Simulation summary

Calculations on the (10-10) 2H-CSi surface (slab thickness 10.7 Å, H-passivated) with GGA-PBEsol yield an ionization potential (IP) of 4.92 eV.
Calculations on the (010) surface plane of calcium fluoride CaF2 (Pmc21) (d_slab = 8.3 Å) with HSE06@PBE yield an ionization potential (IP) of 9.71 eV. When CaF2 (Fm-3m) is measured, the ionisation energy is 11.96 eV (printed as work function, Fermi energy plus half the gap).
With LDA, we obtain for the (110) zircon-type HfO4Si surface (d_slab = 4.7 Å) an ionization potential (IP) of 8.03 eV.
With LDA, we obtain for a sheet of SbBr3 (R-3) (4 layers) an ionization potential (IP) of 6.97 eV.